DFT results

1. AlBP2 (Pm), +0.5% uniaxial strain along [001]: GGA-PBE conduction-band effective mass 0.38 m_0
2. KLiTa2O6 (R3), -2.4% biaxial strain in the (0001) plane: GGA-PBE conduction-band effective mass 1.15 m_0
3. GaBPAs (R3m): SCAN conduction-band effective mass 0.31 m_0
4. CdGeSi2O7 (C2): revPBE conduction-band effective mass 0.36 m_0